DFT results

Calculations on the Si adatom on LaSi$_2$(112) (ThSi$_2$ prototype, Si-terminated) (unreconstructed surface, lowest-energy termination) with r²SCAN (remark: this method missed its lab check on pure metals' adatoms; this ideal face wouldn't be stable in equilibrium) yield a migration energy perpendicular to [$\bar{1}$10] of 1.31 eV.